Calculated properties

| Formula | Symmetry | Case | Theory | Remark | Result | experimental value |
|---|---|---|---|---|---|---|
| Heusler Co2GaMn | - | -0.8% [110] uniaxial strain | LDA | - | magnetic moment 1.02 Bohr magnetons per atom | unstrained Co2GaMn (L21, Fm-3m): saturation moment per atom 1.01 μB (spontaneous magnetisation at 4.2 or 5 K) |
| BiBr4Lu3O4 | I4mm | - | rVV10 | - | heat of formation -2.63 eV per atom | - |
| CGe3Si2 | Imm2 | strained +1.5% in shear between [010] and [100] | PBEsol | - | theoretical electronic band gap 0.00 eV | - |
| N2ScZr | P4/mmm | - | optPBE-vdW | - | volume per atom 11.9 Å³/atom | - |
| Ir3Nb | R-3m | - | TPSS | - | mean density of states in a window of roughly ±0.4 eV centred on EF 0.430 states/eV per atom | - |
| NaMnSe2 | I-4m2 | - | PBEsol+DMFT | - | largest long-lived d-shell local moment in the paramagnetic state 3.758 μB; max. instantaneous d moment 3.925 μB | - |
| Ba6HfO8 | Fm-3m | - | HSE06 | - | theoretical direct gap Eg,dir 3.835 eV | - |
| C2MoV | R3m | cell parameters taken from TiMoC2 | r2SCAN | - | mean density of states in a window of roughly ±0.2 eV centred on EF 0.531 states/eV per atom; Fermi velocity averaged over the Fermi surface 3.484 10⁵ m/s; orientationally averaged unscreened plasma frequency 4.174 eV; intraband plasma frequency ωp (E ∥ ab) 3.811 eV; ħω_p,c 4.820 eV; bulk resistivity × MFP, directional mean 10.61 10⁻¹⁶ Ω m² | - |
| AlAs4Ga5P2 | R3 | +1.2% [1-100] uniaxial strain | HSE06 | - | theoretical electronic band gap 1.52 eV | - |
| Y2AlInO6 | Cm | -2% biaxial strain in the (100) plane | PBEsol | without LO-TO splitting | maximum zone-center phonon frequency (no LO-TO splitting) 749 1/cm | - |
| YZrPSe | R3m | - | PET-MAD-S 1.6 (machine-learned potential) | - | Hill shear modulus 56.43 GPa; VRH-averaged elastic modulus E 140.4 GPa; C11 149.9 GPa; C12 43.45 GPa; C13 67.69 GPa; C33 172.3 GPa | - |
| CsRbHgO2 | I4mm | - | HSE06 | - | theoretical electronic band gap 3.51 eV | - |
| SrAuZn2Sn | I4mm | - | HSE06 | - | mean density of states in a window of roughly ±0.2 eV centred on EF 0.284 states/eV per atom | - |
| BCTi2 | Amm2 | - | rVV10 | - | volume per atom 10.0 Å³/atom | - |
| V2Nb2CN3 | Pmm2 | - | PBEsol | - | electron-phonon resistivity at 300 K 33.7 uOhm cm | - |
| MoSSe | P21/m | - | r2SCAN+rVV10 | - | mean density of states in a window of roughly ±0.2 eV centred on EF 0.193 states/eV per atom | - |
| MoNbS3Se | P3m1 | -0.75% [11-20] uniaxial strain | r2SCAN+D3(BJ) | without LO-TO splitting | maximum zone-center phonon frequency (no LO-TO splitting) 428 1/cm | - |
| Ba3Sc2Cu2O5S2 | I4/mmm | - | PBEsol | - | minimum optical phonon frequency ω_min at the Γ point (imaginary modes negative) 41.64 1/cm; mean clamped-ion dielectric constant 6.061; orientationally averaged refractive index in the long-wavelength limit 2.462; optical birefringence (extraordinary minus ordinary) -0.141 | - |
| CeMgSn | I4/mmm | - | PBEsol | without LO-TO splitting | maximum zone-center phonon frequency (no LO-TO splitting) 242 1/cm | - |
| ordered YInSe2.5S0.5 | Cm | -3% [001] uniaxial strain | PET-OMat-S+D3(BJ) (machine-learned potential) | - | volume per atom 27.5 Å³/atom | - |
| Ba2InO6P | Fm-3m | +2.25% biaxial strain parallel to (001) | r2SCAN | - | minimum optical phonon frequency ω_min at the Γ point (imaginary modes negative) 132.2 1/cm | - |
| AlCZr2 | R3m | - | r2SCAN+SOC | - | mean density of states in a window of roughly ±0.4 eV centred on EF 0.396 states/eV per atom | - |
| CdPbSe2 | Pmc21 | - | PBEsol | - | minimum optical phonon frequency ω_min at the Γ point (imaginary modes negative) 13.19 1/cm; mean clamped-ion dielectric constant 8.266; orientationally averaged refractive index in the long-wavelength limit 2.875 | - |
| Br2Fr2IK | C2/m | - | HSEsol | doubtful: it includes the strain energy of another functional's geometry | excess enthalpy over a mechanical mixture of P-3m1 Fr2KI3 and P-3m1 Fr2KBr3 6.017 meV atom⁻¹ | - |
| L12 HfPt3 | Pm-3m | - | LDA | without LO-TO splitting | maximum zone-center phonon frequency (no LO-TO splitting) 171 1/cm | - |
| O3Sn2Zn | C2/m | - | PBEsol | - | minimum optical phonon frequency ω_min at the Γ point (imaginary modes negative) -167.5 1/cm | - |
| ordered Cd0.2Hg0.4Zn0.4S | Imm2 | - | mBEEF | doubtful: it includes the strain energy of another functional's geometry | heat of formation -0.55 eV per atom | - |
| ordered In0.25Ga0.75P0.75Sb0.25 | Pm | strained +4.5% in shear between [010] and [100] | r2SCAN | - | theoretical direct gap Eg,dir 0.206 eV | - |
| Cs3IO | Pm-3m | - | PBEsol | - | C44 7.67 GPa; VRH Poisson's ratio 0.263; longitudinal wave velocity of the polycrystalline aggregate 2.532 km/s; polycrystalline shear wave velocity 1.435 km/s; elastic Debye temperature θD 139.8 K | - |
| rock-salt AlN | - | - | LDA | - | energy difference ΔE with respect to the wurtzite phase 80.74 meV atom⁻¹ | - |
| AlGaS2Se | Cm | -0.5% biaxial strain parallel to (100) | LDA | without LO-TO splitting | maximum zone-center phonon frequency (no LO-TO splitting) 497 1/cm | - |
| Ag3Ni | Pm-3m | - | MACE-MPA-0 (machine-learned potential) | - | minimum optical phonon frequency ω_min at the Γ point (imaginary modes negative) 101.4 1/cm | - |